r²SCAN+rVV10 gives AlAsS<sub>3</sub> (space group C2/m, No. 12) a VB1–VB2 splitting of 0.00 eV. r²SCAN+rVV10 predicts that Na2Al2Te3S (space group C2) has a VB1–VB2 splitting of 0.45 eV.